DFT results

Formula, Symmetry, Method, Remark, Mixing enthalpy with respect to C2/m CdSn5Te6 and C2/m CdSn5S6 [meV/atom]
CdSn5Te2S4, C2/m, SCAN, doubtful: it includes the strain energy of another functional's geometry, 44.13